When an O vacancy with 2 N in place of 2 O beside it near the interface of orthorhombic Hf0.5Zr0.5O2(100) on amorphous SiO2 (offset 0.7 Å from interface no. 1 toward the interior of the orthorhombic Hf0.5Zr0.5O2) is calculated with r2SCAN meta-GGA (remark: one site in one model; shallow levels aren't counted; involves a charge at which two N have bonded as N2 or its anion; the defect moves or rebonds away from this site; includes a wider rearrangement of the stack; its depth differs with its charge), the favored charge state at EF = EV of orthorhombic Hf0.5Zr0.5O2 is 6 e and the stable charge q for EF at the CBM of orthorhombic Hf0.5Zr0.5O2 is 0.00 e.